r²SCAN predicts that an H atom (neighbours Zn at 1.57 Å (which has 2 O), Zn at 1.82 Å (4 O); nearest O at 2.77 and 2.91 Å) at an O vacancy holding one H (charge +1; as H on metal; the missing O was bonded to 1 Ga and 2 Zn; nearest metals Zn at 1.8 Å, Zn at 2.6 Å, Ga at 3.5 Å, Zn at 3.6 Å and Zn at 3.6 Å) in am-InGaZnO4 (remark: such values missed their lab check, which had only other elements; a learned potential made the glass; includes a lasting rearrangement of the glass) has a ²H NMR quadrupolar coupling parameter C_Q of 0.070 MHz and an electric field gradient asymmetry parameter of 0.36.
HSE06 on r²SCAN geometries predicts that an H atom (of a hydroxyl; nearest O at 0.975 and 2.05 Å; its O has Ga at 1.92 Å (which has 5 O), Zn at 2.03 Å (5 O), In at 2.35 Å (4 O)) at interstitial H (charge -1; as a hydroxyl; nearest metals Ga at 2.4 Å, Zn at 2.6 Å, Ga at 2.6 Å, Ga at 2.6 Å and In at 2.9 Å) in amorphous InGaZnO_x (In/Ga/Zn molar ratio 2/1/1) (remark: such values missed their lab check, which had only other elements; a learned potential made the glass; the structure isn't a minimum in HSE06; metals trap two of the electrons, and in HSE06 such forms are almost never as stable as charge +1; includes a lasting rearrangement of the glass) has a ²H NMR quadrupolar coupling parameter C_Q of 0.266 MHz and an electric field gradient asymmetry parameter of 0.05.
LAK on r²SCAN geometries predicts that an H atom (neighbours Zn at 1.75 Å (which has 3 O), In at 1.90 Å (4 O), Zn at 1.98 Å (3 O); nearest O at 2.57 and 2.78 Å) at an O vacancy holding two H (charge +2; as one H on metal and a hydroxyl; the missing O was bonded to 1 In and 3 Zn; nearest metals Zn at 2.0 Å, Zn at 2.0 Å, In at 2.1 Å, Zn at 2.4 Å and Zn at 3.6 Å) in amorphous InGaZnO_x (In/Ga/Zn molar ratio 1/1/2) (remark: such values missed their lab check, which had only other elements; a learned potential made the glass) has a ²H NMR quadrupolar coupling parameter C_Q of 0.043 MHz and an electric field gradient asymmetry parameter of 0.72.
HSE06 on r²SCAN geometries predicts that an H atom (of a hydroxyl; nearest O at 0.979 and 2.30 Å; its O has Zn at 2.00 Å (which has 4 O), In at 2.28 Å (5 O), In at 2.42 Å (3 O)) at interstitial H (charge -1; as a hydroxyl; nearest metals Zn at 2.5 Å, Zn at 2.6 Å, In at 2.7 Å, In at 2.8 Å and Zn at 2.9 Å) in amorphous InGaZnO_x (In/Ga/Zn molar ratio 1/1/4) (remark: such values missed their lab check, which had only other elements; a learned potential made the glass; it may ionize in a larger cell; metals trap two of the electrons, and in HSE06 such forms are almost never as stable as charge +1) has a ²H NMR quadrupolar coupling parameter C_Q of 0.263 MHz and an electric field gradient asymmetry parameter of 0.00.
r²SCAN gives an H atom (neighbours In at 1.82 Å (which has 3 O), In at 1.99 Å (4 O); nearest O at 2.60 and 2.64 Å) at an O vacancy holding one H (charge +1; as H on metal; the missing O was bonded to 2 In, 1 Ga and 1 Zn; nearest metals In at 2.1 Å, In at 2.2 Å, Ga at 2.2 Å, Zn at 2.6 Å and Zn at 3.6 Å) in amorphous InGaZnO_x (In/Ga/Zn molar ratio 1/3/2) (remark: such values missed their lab check, which had only other elements; a learned potential made the glass) a ²H NMR quadrupolar coupling parameter C_Q of 0.057 MHz and an electric field gradient asymmetry parameter of 0.32.
r²SCAN predicts that an H atom (neighbours Ga at 1.72 Å (which has 4 O), Ga at 1.78 Å (4 O); nearest O at 2.48 and 2.53 Å) at an O vacancy holding one H (charge -1; as H on metal; the missing O was bonded to 3 Ga; nearest metals Ga at 1.8 Å, Ga at 1.9 Å, Ga at 2.4 Å, Ga at 3.3 Å and Ga at 3.6 Å) in am-Ga2O3 (remark: such values missed their lab check, which had only other elements; a learned potential made the glass; metals trap two of the electrons, and in HSE06 such forms are almost never as stable as charge +1) has a ²H NMR quadrupolar coupling parameter C_Q of 0.079 MHz and an electric field gradient asymmetry parameter of 0.04.
r²SCAN predicts that an H atom (neighbours In at 1.84 Å (which has 4 O), In at 2.34 Å (5 O); nearest O at 2.51 and 2.78 Å) at an O vacancy holding one H (charge +1; as H on metal; the missing O was bonded to 2 In, 1 Ga and 1 Zn; nearest metals In at 2.1 Å, In at 2.3 Å, Ga at 2.3 Å, Zn at 3.0 Å and Zn at 3.4 Å) in amorphous InGaZnO_x (In/Ga/Zn molar ratio 2/1/3) (remark: such values missed their lab check, which had only other elements; a learned potential made the glass) has a ²H NMR quadrupolar coupling parameter C_Q of 0.039 MHz and an electric field gradient asymmetry parameter of 0.20.
r²SCAN predicts that an H atom (of a hydroxyl; nearest O at 0.985 and 1.74 Å; its O has In at 2.08 Å (which has 4 O), In at 2.15 Å (6 O)) at interstitial H (charge +1; as a hydroxyl; nearest metals Ga at 2.4 Å, In at 2.4 Å, In at 2.7 Å, Zn at 2.8 Å and Zn at 3.0 Å) in amorphous InGaZnO_x (In/Ga/Zn molar ratio 2/1/2) (remark: such values missed their lab check, which had only other elements; a learned potential made the glass) has a ²H NMR quadrupolar coupling parameter C_Q of 0.232 MHz and an electric field gradient asymmetry parameter of 0.07.
LAK on r²SCAN geometries gives an H atom (neighbours In at 1.80 Å (which has 5 O), In at 2.17 Å (5 O); nearest O at 2.46 and 2.72 Å) at interstitial H (charge -1; as H on metal; nearest metals In at 1.8 Å, In at 2.2 Å, Ga at 2.9 Å, In at 3.0 Å and Zn at 3.7 Å) in amorphous InGaZnO_x (In/Ga/Zn molar ratio 3/1/1) (remark: such values missed their lab check, which had only other elements; a learned potential made the glass; usually not the lowest form at this charge; includes a lasting rearrangement of the glass) a ²H NMR quadrupolar coupling parameter C_Q of 0.045 MHz and an electric field gradient asymmetry parameter of 0.37.
r²SCAN predicts that an H atom (of a hydroxyl; nearest O at 0.981 and 1.93 Å; its O has Zn at 1.96 Å (which has 4 O), Zn at 2.10 Å (5 O), Zn at 2.13 Å (4 O)) at interstitial H (charge +1; as a hydroxyl; nearest metals Zn at 2.5 Å, Zn at 2.5 Å, Zn at 2.6 Å, Zn at 2.6 Å and Zn at 2.6 Å) in amorphous In-Zn-O with In:Zn = 1:3 (remark: such values missed their lab check, which had only other elements; a learned potential made the glass; includes a lasting rearrangement of the glass) has a ²H NMR quadrupolar coupling parameter C_Q of 0.242 MHz and an electric field gradient asymmetry parameter of 0.04.
LAK on r²SCAN geometries predicts that an H atom (of a hydroxyl; nearest O at 0.981 and 1.88 Å; its O has In at 2.16 Å (which has 6 O), In at 2.17 Å (6 O), Zn at 2.25 Å (5 O)) at interstitial H (charge -1; as a hydroxyl; nearest metals Zn at 2.2 Å, In at 2.5 Å, In at 2.7 Å, Ga at 3.3 Å and Ga at 3.3 Å) in amorphous InGaZnO_x (In/Ga/Zn molar ratio 3/1/2) (remark: such values missed their lab check, which had only other elements; a learned potential made the glass; the structure isn't a minimum in HSE06; it may ionize in a larger cell; metals trap two of the electrons, and in HSE06 such forms are almost never as stable as charge +1; includes a lasting rearrangement of the glass) has a ²H NMR quadrupolar coupling parameter C_Q of 0.244 MHz and an electric field gradient asymmetry parameter of 0.09.
LAK on r²SCAN geometries predicts that an H atom (neighbours Ga at 1.66 Å (which has 3 O), In at 2.08 Å (5 O); nearest O at 2.67 and 2.81 Å) at an O vacancy holding one H (charge -1; as H on metal; the missing O was bonded to 1 In and 2 Ga; nearest metals Ga at 1.9 Å, Ga at 2.1 Å, In at 2.2 Å, In at 3.5 Å and Ga at 3.7 Å) in amorphous In-Ga-O with In:Ga = 1:1 (remark: such values missed their lab check, which had only other elements; a learned potential made the glass; metals trap two of the electrons, and in HSE06 such forms are almost never as stable as charge +1) has a ²H NMR quadrupolar coupling parameter C_Q of 0.074 MHz and an electric field gradient asymmetry parameter of 0.12.
LAK on r²SCAN geometries predicts that an H atom (neighbours Zn at 1.70 Å (which has 4 O), Zn at 1.71 Å (3 O); nearest O at 2.77 and 2.99 Å) at an O vacancy holding one H (charge +1; as H on metal; the missing O was bonded to 1 In, 1 Ga and 2 Zn; nearest metals Zn at 1.9 Å, Zn at 2.0 Å, Ga at 2.9 Å, Ga at 3.0 Å and In at 3.7 Å) in amorphous InGaZnO_x (In/Ga/Zn molar ratio 4/2/3) (remark: such values missed their lab check, which had only other elements; a learned potential made the glass; includes a lasting rearrangement of the glass) has a ²H NMR quadrupolar coupling parameter C_Q of -0.040 MHz and an electric field gradient asymmetry parameter of 0.72.
HSE06 on r²SCAN geometries predicts that an H atom (of a hydroxyl; nearest O at 1.008 and 1.64 Å; its O has Ga at 1.89 Å (which has 4 O), Ga at 2.05 Å (5 O)) at interstitial H (charge -1; as a hydroxyl; nearest metals Ga at 2.3 Å, Ga at 2.5 Å, Ga at 2.6 Å, Zn at 3.1 Å and Zn at 3.1 Å) in amorphous Ga-Zn-O with Ga:Zn = 1:2 (remark: such values missed their lab check, which had only other elements; a learned potential made the glass; metals trap two of the electrons, and in HSE06 such forms are almost never as stable as charge +1) has a ²H NMR quadrupolar coupling parameter C_Q of 0.178 MHz and an electric field gradient asymmetry parameter of 0.10.